Calculated properties

chalcopyrite ZnGeP2 [I-42d, tetragonal] | hybrid DFT (HSE06) | calculated band gap: 1.89 eV [measured: band gap = 2.1 eV (chalcopyrite)]
rock salt BaO | hybrid DFT (HSE06) | calculated band gap: 3.30 eV [measured: band gap = 3.8 eV (cubic, 300 K)]
VOF3 [P-421m, tetragonal] | r2SCAN+U+rVV10 | formation energy: -2.69 eV/atom
molybdenum nitride (Mo5N4) [R-3m, rhombohedral], spin-orbit: if heavy | phonons alone in r2SCAN, at 300 K | phonon-limited resistivity at 300 K in r2SCAN, with any correction for spin-orbit coupling: 41.24 μΩ cm | mean free path of electrons at 300 K in r2SCAN, with any correction for spin-orbit coupling: 2.9 nm
magnesium telluride (MgTe) [P63/mmc, hexagonal] | hybrid DFT (HSE06) | calculated band gap: 1.56 eV [measured: MgTe (phase not stated): band gap = 3.5 eV (approximate value)]
nickel scandium nitride (NiSc5N4) [P63/mmc, hexagonal] | DFT (r2SCAN) | volume: 12.5 Å³/atom
HfDy16CaSe8S19 [Cm, monoclinic] | DFT (r2SCAN) | density: 5.51 g/cm³ | energy above competing phases: 42 meV/atom
copper cobalt aluminum oxide (Cu3CoAl2O6) [P63/mcm, hexagonal] | r2SCAN+U | shear modulus: 81 GPa | Young's modulus: 212 GPa